Calculated properties

## Lu-doped wurtzite Al0.67Sc0.33N with Lu on 2.08% of cation sites, stress-free, Al31Sc16LuN48 SQS supercell, one configuration
LDA results
remark: the same calculation in r2SCAN+rVV10 missed its lab check
high-frequency relative permittivity ε_∞ perpendicular to c: 5.43
out-of-plane optical dielectric constant (parallel to c): 5.72

## H-capped Si(111) (one H per first-layer Si) functionalized with 2.6 F per nm² by displacement of H, recoil ejection of F from the surface, one trajectory with 6.659 eV imparted along the outward normal to the topmost atom, F, held to the surface by 1 F-Si bond, 1.15 nm² surface cell at 0 K
r2SCAN molecular dynamics results
force pulling the F atom back toward the surface at 6.87 fs: 3.96 eV/Å
force pulling the F atom back toward the surface at 15.18 fs: 2.95 eV/Å
force pulling the F atom back toward the surface at 24.18 fs: 2.13 eV/Å
force pulling the F atom back toward the surface at 36.18 fs: 1.02 eV/Å
force pulling the F atom back toward the surface at 51.18 fs: 0.42 eV/Å
force pulling the F atom back toward the surface at 67.68 fs: 0.26 eV/Å

## low-density amorphous InGaZnO4 (5.53 g/cm³), O atom (bonded to 2 In and 1 Ga; 3.34 Å from the defect) at interstitial H (charge -1; as a hydroxyl; nearest metals Ga at 2.4 Å, Zn at 2.5 Å, Ga at 2.7 Å, In at 2.9 Å and Zn at 3.0 Å)
r²SCAN results
remark: not checked against measurements; a learned potential made the glass; metals trap two of the electrons, and in HSE06 such forms are almost never as stable as charge +1; includes a lasting rearrangement of the glass; without the cell's charged background, about 0.2 eV higher per unit of positive charge; with the core hole its sign may differ
initial-state contribution to the O 1s binding energy shift from the average over O atoms in the defect-free film: -0.55 eV
O 1s BE shift (initial state only, same atom, defective minus pristine): 0.01 eV

## adsorbed SiH2I2 on β-Si3N4(0001) with surface densities of 6.0 nm⁻² OH and 6.0 nm⁻² NH, associative (non-dissociative) adsorption at 0.67 nm⁻²
rev-vdW-DF2//r2SCAN+rVV10 results
remark: not checked against measurements; the surface is metastable, as it has a lower form
adsorption energy (negative if bound): -0.41 eV

## Si2N2O in non-crystalline form, reaction Si-N + H2 → Si-H + H-N of one molecule with one Si-N bond, at one 1.88 Å bond selected for low transition-state and product energies, attacked Si coordinated by 4 N, leaving N by 3 Si, Si–N–Si angles of 89° and 156° to the breaking bond
r2SCAN+rVV10 results
remark: not checked against measurements; a learned potential made the glass
reactant complex energy with respect to the isolated molecule and the empty glass: 0.53 eV

## AlFI3 on Al/Rh-terminated RhAl(110)
optB88-vdW//rev-vdW-DF2 results
remark: the same calculation in rev-vdW-DF2 missed its lab check; an adsorbate has partly split; some starts fell apart, so it may be short-lived
formation energy relative to Al(s), HF(g), HI(g) and H2(g): -7.95 eV

## 4H-SiC in P63mc, Zn on C's site, 4H polytype, hexagonal (h) C site, neutral, 2 unpaired electrons, 1e20 defects/cm³, averaged over directions
HSE06 (partly with r2SCAN force constants) + T-matrix and Boltzmann transport results
remark: the same calculation in r2SCAN missed its lab check; leaves out scattering by the defect's spin or reorientation; may not be converged in the phonon mesh; from a small supercell, whose images affect the defect strongly
lattice thermal conductivity (LTC) at T = 200 K: 211 W/m·K
lattice thermal conductivity (LTC) at T = 400 K: 107 W/m·K
lattice thermal conductivity (LTC) at T = 600 K: 76.7 W/m·K

## Pca21-phase HfO2 doped with 3.12% Gd and 3.12% Sc (cation-site basis) and containing 1.56% compensating O vacancies (O-site basis), unstressed, a single quasi-random Hf30GdScO63 supercell, uniform P reversal in which polar and spacer layers trade places
LDA results
remark: not checked against measurements
energy difference between the reversed and initial states at fixed dopant positions: 20.2 meV per formula unit
P_s along c (ΔP/2): 53.3 μC/cm²

## initially bare HfO2(-111) (monoclinic phase), 1.5 O/nm² exchanged, 2 F in for every O out, surface unit cell of 1.31 nm²
HSE06//r2SCAN+rVV10 results
E_VBM − E_vac of the slab: -7.65 eV
slab E_C relative to the vacuum level: -2.03 eV

## gas-phase reaction e + HfCl4(AsH3) → AsH3⁺ + HfCl4 + 2e
PBE0-D3(BJ)//ωB97X-D3(BJ) results
remark: not checked against measurements
thermochemical threshold at 0 K: 10.02 eV

## the reaction dmbd* → CH3C(CH)C(CH2)CH3* + H* on Ru(10-15), dmbd: 2,3-dimethylbutadiene
rev-vdW-DF2 results
remark: not checked against measurements
reaction energy E_rxn, non-interacting separate adsorbates: 0.17 eV

## Ge(001) surface with a 2×1 surface unit cell and Cl termination, reaction H2(g) + Cl* → H* + HCl(g) (exchange with a surface group; the two bonds swap partners) at a surface Ge atom, surface cell area 2.56 nm²
rev-vdW-DF2//r2SCAN+rVV10 results
remark: not checked against measurements
reactant adsorption energy (negative if bound): -0.03 eV
reaction energy ΔE, separated reactants → separated products: 0.58 eV
pre-desorption reaction energy, from separated reactants to adsorbed products: 0.50 eV
desorption energy of the gaseous product: 0.07 eV

## reaction Sc(N(CH3)2)* + H* → Sc* + HN(CH3)2* on Al/Sc-terminated Al3Sc(111)
RPBE//rev-vdW-DF2 results
remark: this method puts whole depositions too far uphill
reaction energy E_rxn, non-interacting separate adsorbates: 0.74 eV

## bare AlN(10-10), band of the antisymmetric Al-N stretch of N bonded to two Al and Mo (mixed with the skeletal bend at Mo bonded to Cl, N and two O; one mode per cell) at the reacting site after the step MoO2Cl2 → MoO2Cl* + Cl*, 0.9 nm² supercell
rev-vdW-DF2 results
remark: the product may have lower forms
harmonic normal-mode frequency: 691 cm-1

## near-interface carbon interstitial in SiO2/4H-SiC(11-20), within the a-SiO2 film, 0.9 Å away from interface no. 1, (1 C, 2 Si)-coordinated at net charge +2, (1 C, 2 Si)-coordinated at net charge -2
HISS results
remark: one site in one model; its depth differs with its charge; the same calculation in HSE06 missed its lab check
ε(+2/+1) − E_VBM, 4H-SiC: 0.31 eV

## free pair of neutral lithium and antimony atoms, ΔE = E_pair − ΣE_atom, lowest electronic state identified
scalar-relativistic r2SCAN results
remark: not checked against measurements
interaction energy ΔE_int at 0.35 Å: 893.9 eV
interaction energy ΔE_int at 0.4 Å: 637.5 eV
interaction energy ΔE_int at 0.45 Å: 470.8 eV
interaction energy ΔE_int at 0.5 Å: 358.0 eV
interaction energy ΔE_int at 0.6 Å: 217.3 eV
interaction energy ΔE_int at 0.7 Å: 134.2 eV